DFT results

revPBE+D3 run on tetragonal In2GaAs3 (I-4m2, tetragonal) finished: mean atomic volume = 27.5 Å³ per atom
PBE run on RuCo5 (P-3m1) finished: cell parameter a = 2.567 Å, c-axis length = 24.18 Å, density = 9.526 g/cm^3, mean NN distance = 2.484 Å, minimum distance from Ru to its nearest neighbors = 2.567 Å, distance from Ru to its farthest first-shell neighbor = 2.637 Å
PBE+D3(BJ) run on trigonal ordered WS1.75Se0.25 (P3m1, trigonal), external pressure of 2 GPa finished: dilatation ΔV/V = -3.215 %
PBEsol+D3(BJ) run on trigonal Al4TeSe2S (P3m1, trigonal), lattice parameters set to Ga4TeSe2S values finished: average electron effective mass = 0.41 mₑ
PBEsol run on A15 Ta3Si (Pm-3n, cubic) finished: mean atomic volume = 16.4 Å³ per atom
PBE run on monoclinic Nb2HfN3 (C2/m, monoclinic) finished: mean atomic volume = 11.1 Å³ per atom
PBEsol run on orthorhombic TaZn2 (Cmmm, orthorhombic), uniaxial strain ε = -0.8% along [001] finished: cell parameter a = 3.765 Å, b = 12.12 Å, c-axis length = 3.935 Å, density = 11.53 g/cm^3, mean NN distance = 2.723 Å, minimum distance from Ta to its nearest neighbors = 2.724 Å
PBEsol run on cubic TiNbRu2 (Fm-3m, cubic), external pressure of 5 GPa (remark: doubtful) finished: density of states within about 0.2 eV of the Fermi energy = 0.803 states/eV per atom